* CoGaRuTi [F-43m], at 8 gigapascals: HISS (remark: doubtful) calculated direct gap E_g,dir 0.757 eV
* Ba2Sb [I4/mmm], -1.5% [110] uniaxial strain: PBEsol minimum optical phonon frequency ω_min at the Γ point (imaginary modes negative) 11.25 1/cm